{"formula": "Br4 Li3 Rb1", "sg": "Pmn21", "xc": "r²SCAN", "ρ [g/cm³]": 2.96, "energy relative to the most stable decomposition products [meV atom⁻¹]": 41, "crystal binding energy relative to isolated atoms [eV atom⁻¹]": 3.12}
{"formula": "B1 F1 Ni2 O3", "sg": "Pna21", "xc": "r2SCAN+U", "ρ [g/cm³]": 4.89, "energy relative to the most stable decomposition products [meV atom⁻¹]": 2}
{"formula": "antimony sulfoiodide", "sg": "Pnma", "xc": "r²SCAN", "ρ [g/cm³]": 4.88, "energy relative to the most stable decomposition products [meV atom⁻¹]": -28, "crystal binding energy relative to isolated atoms [eV atom⁻¹]": 2.62, "experimental value": "density 5.33 g/cm³ (308 K, X-ray)"}
{"formula": "I6 Te1 Tl2", "sg": "P21/c", "xc": "r2SCAN+rVV10", "ρ [g/cm³]": 5.97, "energy relative to the most stable decomposition products [meV atom⁻¹]": -32, "crystal binding energy relative to isolated atoms [eV atom⁻¹]": 2.20}
{"formula": "CrB-type vanadium monoboride", "sg": "Cmcm", "xc": "r²SCAN", "ρ [g/cm³]": 5.72, "energy relative to the most stable decomposition products [meV atom⁻¹]": -56, "crystal binding energy relative to isolated atoms [eV atom⁻¹]": 6.35, "electronic density of states at the Fermi level N(EF) [per eV per atom]": 0.28, "experimental value": "density 5.6 g/cm³ (orthorhombic, theoretical density)"}
{"formula": "As1 La1 O1 Rh1", "sg": "P4/nmm", "xc": "r²SCAN", "ρ [g/cm³]": 7.56, "energy relative to the most stable decomposition products [meV atom⁻¹]": -99, "crystal binding energy relative to isolated atoms [eV atom⁻¹]": 5.93, "electronic density of states at the Fermi level N(EF) [per eV per atom]": 0.35}
{"formula": "Sr4Co2O7", "sg": "C2/m", "xc": "r2SCAN+U", "ρ [g/cm³]": 5.37}
{"formula": "Ca2 O6 Tc1 V1", "sg": "P21/c", "xc": "r2SCAN+U", "ρ [g/cm³]": 4.82}
{"formula": "CoPtO3", "sg": "Cmmm", "xc": "r2SCAN+U", "ρ [g/cm³]": 9.11}
{"formula": "Ba1 Lu2 O5 Zn1", "sg": "Pnma", "xc": "r²SCAN", "ρ [g/cm³]": 8.80, "energy relative to the most stable decomposition products [meV atom⁻¹]": 7, "crystal binding energy relative to isolated atoms [eV atom⁻¹]": 6.07}
{"formula": "ZrNiPb", "sg": "F-43m", "xc": "r²SCAN", "ρ [g/cm³]": 9.97, "energy relative to the most stable decomposition products [meV atom⁻¹]": -121, "crystal binding energy relative to isolated atoms [eV atom⁻¹]": 4.89}
{"formula": "N2 Se1 U2", "sg": "I4/mmm", "xc": "r²SCAN", "ρ [g/cm³]": 10.72, "crystal binding energy relative to isolated atoms [eV atom⁻¹]": 6.38}
{"formula": "Bi4NiCoO8", "sg": "P-4", "xc": "r2SCAN+U", "ρ [g/cm³]": 8.12, "energy relative to the most stable decomposition products [meV atom⁻¹]": 26}
{"formula": "Co1 Fe1 Pd2", "sg": "I4/mmm", "xc": "r²SCAN", "ρ [g/cm³]": 10.13, "energy relative to the most stable decomposition products [meV atom⁻¹]": 69, "crystal binding energy relative to isolated atoms [eV atom⁻¹]": 4.48, "electronic density of states at the Fermi level N(EF) [per eV per atom]": 0.45}
{"formula": "Be2 F7 Sc1", "sg": "Cmmm", "xc": "PBE", "ρ [g/cm³]": 1.71, "energy relative to the most stable decomposition products [meV atom⁻¹]": 16, "crystal binding energy relative to isolated atoms [eV atom⁻¹]": 5.49}
{"formula": "Cr2O(PO4)", "sg": "I41/amd", "xc": "PBE", "ρ [g/cm³]": 3.94, "energy relative to the most stable decomposition products [meV atom⁻¹]": 72, "crystal binding energy relative to isolated atoms [eV atom⁻¹]": 5.34, "electronic density of states at the Fermi level N(EF) [per eV per atom]": 0.38}